Calculated properties

- Fe2VZn (Fm-3m): r2SCAN magnetic moment 0.9 μB per atom
- Co2NiPdTe6 (R3): r2SCAN magnetic moment 0.2 μB per atom
- AgO8S2V (R-3): r2SCAN+U magnetic moment 0.2 μB per atom
- Ta3V2W (Cmmm): r2SCAN magnetic moment 0.0 μB per atom